Formula, Space group, System, Theory, Remark, Result
"benzene adsorbed on Co(0001), with a full layer of H in fcc hollows", -, "intact molecule, surface coverage 1.19 nm^-2", rev-vdW-DF2, not checked against measurements, "energy of adsorption, negative when adsorption is favorable -0.45 eV"
HfN, Fm-3m, interstitial Ti, RPBE on r²SCAN geometries, not checked against measurements, impurity formation energy of Ti with μ_Ti = E_bulk(Ti) 8.84 eV